First-principles data

tetragonal Ag2Cd5SnO8 [#139] was studied in DFT (r2SCAN), where its G equals 28 GPa and its Young's modulus equals 78 GPa. tetragonal CuSnSbS4 [#91] was studied in r²SCAN+rVV10, where its formation energy per atom equals -0.38 eV atom⁻¹. Within DFT (PBEsol), NiPd5Tl2H2 [P4/mmm] is found to have a theoretical density of 12.84 g/cc, an E_hull (compound itself excluded from the hull) of 31 meV per atom and an electronic density of states at the Fermi level N(EF) of 0.11 per eV per atom. orthorhombic Ba2Mg3O5 [#59] was studied in DFT (r2SCAN), where its calculated Eg^dir equals 3.31 eV.